Calculated properties

formula	symmetry	functional	result	experiment
CoNiPt<sub>5</sub>	Amm2	r²SCAN	calculated density 18.20 g cm⁻³; crystal binding energy relative to isolated atoms 5.50 eV/atom; electronic density of states at the Fermi level N(E<sub>F</sub>) 0.91 per eV per atom	-
bronze-phase TiO<sub>2</sub>	-	PBE	calculated density 3.63 g cm⁻³; crystal binding energy relative to isolated atoms 6.90 eV/atom	density = 3.73 g/cm³ (TiO2(B), monoclinic); TiO2 (phase not stated): cohesive energy = 458 kcal/mol (experimental atomization energy)